Simulation summary

formula & symmetry & theory & result \\
\hline
Ce$_2$Pt$_2$In & P4/mbm & DFT-r2SCAN & D$_{calc}$ 11.06 g/cm^3; decomposition energy ΔE$_d$ (compound minus competing phases) 3 meV/atom; cohesive energy (E$_{coh}$) 5.46 eV per atom; DOS(E$_F$) 1.40 per eV per atom \\
LiTaN$_2$ & R$\bar{3}$m & DFT-PBE & D$_{calc}$ 8.49 g/cm^3; cohesive energy (E$_{coh}$) 6.11 eV per atom \\
Mn$_2$Sb$_2$Te$_5$ & P$\bar{3}$m1 & r2SCAN+rVV10 & D$_{calc}$ 5.74 g/cm^3; decomposition energy ΔE$_d$ (compound minus competing phases) 16 meV/atom; cohesive energy (E$_{coh}$) 3.09 eV per atom \\
PbPdO2 & Imma & DFT-PBE & D$_{calc}$ 9.11 g/cm^3; decomposition energy ΔE$_d$ (compound minus competing phases) -19 meV/atom; cohesive energy (E$_{coh}$) 4.02 eV per atom; DOS(E$_F$) 0.05 per eV per atom \\